Calculated properties

formula, symmetry, method, result
Mg₄SnGeO₈, F4̄3m, r2SCAN, highest zone-centre vibration of the computed cell 778.4 cm⁻¹; energy of mixing from Mg2GeO4 and Mg2SnO4 in the Fd-3m structure 12.64 meV/atom
NiPt₃, R3̄m, MACE-MPA-0 (machine-learned potential), highest zone-centre vibration of the computed cell 195.7 cm⁻¹